InGaSe2 (P3m1), sheet, 2 layers by r2SCAN meta-GGA → electron affinity 4.51 eV